First-principles data

AlAsN2O (Cc), (010) surface, 5.8 Å film
functional: HSE06@PBE
calculated band gap E_g: 3.2 eV

CuPt-ordered InAlP2 (R3m)
functional: GGA-PBE
unit-cell parameter a: 4.048 Å
unit cell dimension c: 19.87 Å
density ρ: 3.599 g cm⁻³
average nearest-neighbor distance: 2.427 Å
smallest interatomic separation: 2.369 Å

rock-salt SnTe, (110) face, film thickness 6.8 Å
functional: r²SCAN
WF: 4.4 eV
expt.: SnTe (Fm-3m): work function 5.1 eV (8e+20 carriers per cm³, p-type, from Al-Al2O3-SnTe junction, tunnelling)

SnSi2GeO8 (P-1, no. 2)
functional: r²SCAN
density ρ: 5.669 g cm⁻³
average nearest-neighbor distance: 1.806 Å
unit-cell parameter a: 4.414 Å
lattice parameter b: 5.197 Å
unit cell dimension c: 5.199 Å
mean Ge–neighbor distance (6 nearest neighbors): 1.900 Å

La3Si2 (P4/mbm), Sr substituting for La (4-fold site), 1 in 18
functional: GGA-PBE
substitutional energy: 0.3 eV

AlHf2NbO8 (I-4, no. 82)
functional: r²SCAN
density ρ: 8.027 g cm⁻³
average nearest-neighbor distance: 1.888 Å
unit-cell parameter a: 4.918 Å
unit cell dimension c: 10.35 Å
mean Hf–neighbor distance (8 nearest neighbors): 2.185 Å

Sn3GeSe8 (C2/m, no. 12), neutral tin vacancy defect (Vac_{Sn}) (site 1 of 2), vs. pure elements, 24 atoms/cell
functional: PBE+D3(BJ)
formation energy: 3.0 eV

GaAs, (110) face, film thickness 4.0 Å
functional: PBE+D3(BJ)
electron affinity (EA): 3.7 eV
expt.: electron affinity 4.07 eV (single crystal, (110) face, photoelectric threshold minus gap)

Ti2N2O (Cmc2_1, no. 36), (010) face, film thickness 6.0 Å
functional: GGA-PBEsol
VBM depth below vacuum: 4.8 eV

InGaAlN3 (P2_1, no. 4), (100) face, film thickness 9.8 Å
functional: GGA-PBEsol
surface formation energy: 1.9 J m⁻²

TiSe (Pnma, no. 62), (001) face, film thickness 6.2 Å
functional: GGA-PBE
density of states within about 0.2 eV of the Fermi energy: 0.992 states/eV per atom

zinc-blende AlAs (F-43m)
functional: GGA-PBEsol
polycrystalline shear modulus in the Voigt-Reuss-Hill approximation: 39.49 GPa
E_VRH: 100.2 GPa
second-order elastic constant C11: 108.0 GPa
second-order elastic constant C12: 54.63 GPa
second-order elastic constant C44: 51.35 GPa
expt.: shear modulus 44 GPa, Young's modulus 116 GPa, C11 119.3 GPa (zinc blende, 300 K), C12 57.2 GPa (zinc blende, 300 K), C44 59.5 GPa (zinc blende, 300 K)

TaSTe (R3m, no. 160), two-dimensional crystal, 1-layer slab
functional: PBE+D3(BJ)
remark: doubtful
WF: 4.8 eV

SnSb, slab cut parallel to the (100) plane, roughly 15 Å in thickness, outermost Sn sites occupied by Ge
functional: GGA-PBEsol
remark: doubtful
density of states within about 0.2 eV of the Fermi energy: 0.411 states/eV per atom

Cd3ZnS3Se (Ima2, no. 46), neutral sulfur on the selenium site (S_{Se}), vs. pure elements, 32 atoms/cell
functional: r²SCAN
remark: doubtful: it includes the strain energy of another functional's geometry
formation energy: -0.3 eV

KCo2In9 (P6/mmm), neutral In vacancy (2-fold site), 24-atom cell
functional: GGA-PBE
average nearest-neighbor outward relaxation at the defect site: 0.077 Å
maximum change in position of a host atom: 0.169 Å

Tl4C2TeS (R3m, no. 160)
functional: GGA-PBEsol
ΔE_f: 0.9 eV per atom

InGaAsSb (R3m, no. 160), (11-20) face, film thickness 8.8 Å
functional: GGA-PBE
average nearest-neighbor distance: 2.578 Å
film thickness measured between the outermost atomic centers: 7.203 Å
smallest interatomic separation: 2.465 Å

Ti3CrCN3 (Cm, no. 8)
functional: PET-OMat-S (machine-learned potential)
remark: without LO-TO splitting
maximum zone-center phonon frequency (no LO-TO splitting): 683 cm^-1

LiAgTe (F-43m, no. 216), (110) face, film thickness 9.2 Å
functional: PBE+D3(BJ)
remark: doubtful: it includes the strain energy of another functional's geometry
surface formation energy: 0.5 J m⁻²

ZnSiO3 (R32, no. 155), aluminum atom occupying a silicon lattice site (Al_{Si}), 1/8 substitution
functional: vdW-DF-C09
remark: doubtful
total spin moment m_s of the cell: 0.000 μB
largest atomic spin magnetic moment: 0.000 μB

Mo6C5 (C2/m, no. 12), boron atom occupying a carbon lattice site (B_{C}) (site 2 of 3), 1/15 substitution
functional: GGA-PBEsol
substitutional energy: -0.6 eV

PbSnS2 (R-3m), (11-20) surface, 4.2 Å film
functional: LDA
VBM depth below vacuum: 4.8 eV

Pt4GeSi3 (Pm, no. 6)
functional: GGA-PBEsol
remark: doubtful: it includes the strain energy of another functional's geometry
ΔE_f: -0.7 eV per atom

TaAl (Cmmm, no. 65), (010) face, film thickness 14.8 Å
functional: GGA-PBEsol
density of states within about 0.2 eV of the Fermi energy: 0.522 states/eV per atom

Nb3B2 (P4/mbm, no. 127)
functional: r2SCAN+rVV10
remark: doubtful: it includes the strain energy of another functional's geometry
ΔE_f: -0.7 eV per atom

TiNbRu2 (Fm-3m, no. 225), (110) face, film thickness 4.4 Å
functional: GGA-PBEsol
surface formation energy: 2.4 J m⁻²

CuMgZnGaS4 (I-4, no. 82)
functional: GGA-PBEsol
m_h* (harmonic average over directions): 0.551 m_0
frequency of the highest optical mode at Γ in the computed cell: 371.6 cm^-1
excess enthalpy over a mechanical mixture of I-42m CuZn2GaS4 and I-42m CuMg2GaS4: 1.012 meV per atom

TiGeO4 (Cmmm, no. 65), (010) face, film thickness 9.8 Å
functional: GGA-PBE
electron affinity (EA): 6.7 eV

GeBi2Te4 (R3m, no. 160), two-dimensional crystal, layer count 2
functional: rev-vdW-DF2
remark: doubtful
WF: 4.5 eV

Al2InGaSe4, two-dimensional crystal
functional: GGA-PBE
remark: doubtful
m_h* (harmonic average over directions): 8.010 m_0

BaScO2I (C2/c, no. 15), sulfur atom occupying an iodine lattice site (S_{I}), 1/6 substitution
functional: GGA-PBEsol
substitutional energy: 2.6 eV